DFT results

When a single Zr adatom at a close-packed step of Pt(100) is calculated with transition-state theory on PBEsol with r²SCAN+rVV10's prefactor (remark: the same calculation in r2SCAN+rVV10 missed its lab check on barriers; the adatom is metastable, as it's lower once it enters or rearranges the surface), the jump rate per path parallel to the step at its foot, 25 °C is 0.023 s⁻¹, the jump rate per path parallel to the step at its foot, 100 °C is 17 s⁻¹, the jump rate per path parallel to the step at its foot, 250 °C is 31000 s⁻¹ and the jump rate per path parallel to the step at its foot, 400 °C is 2e+06 s⁻¹.
When the Cu monomer at an A step (square microfacet) on Mg(0001) is calculated with transition-state theory on RPBE with r²SCAN+rVV10's prefactor (remark: the same calculation in r2SCAN+rVV10 missed its lab check on barriers; the adatom is metastable, as it's lower once it enters or rearranges the surface), the jump rate per path parallel to the step at its foot, 25 °C is 88000 s⁻¹, the jump rate per path parallel to the step at its foot, 100 °C is 3e+06 s⁻¹, the jump rate per path parallel to the step at its foot, 250 °C is 1.7e+08 s⁻¹ and the jump rate per path parallel to the step at its foot, 400 °C is 1.5e+09 s⁻¹.
When a single Al adatom at a close-packed step of Ta(110) is calculated with transition-state theory on RPBE with PBEsol's prefactor (remark: the same calculation in r2SCAN+rVV10 missed its lab check on barriers), the jump rate per path parallel to the step at its foot, 25 °C is 4.4e+06 s⁻¹, the jump rate per path parallel to the step at its foot, 100 °C is 7.1e+07 s⁻¹, the jump rate per path parallel to the step at its foot, 250 °C is 1.7e+09 s⁻¹ and the jump rate per path parallel to the step at its foot, 400 °C is 9.6e+09 s⁻¹.
We ran transition-state theory on r²SCAN+rVV10 on the Mg monomer at an A step (square microfacet) on Al(111) (remark: this method missed its lab check on barriers) and found that its jump rate per path parallel to the step at its foot, 25 °C is 4.7e+08 s⁻¹, its jump rate per path parallel to the step at its foot, 100 °C is 2.9e+09 s⁻¹, its jump rate per path parallel to the step at its foot, 250 °C is 2.4e+10 s⁻¹ and its jump rate per path parallel to the step at its foot, 400 °C is 7.6e+10 s⁻¹.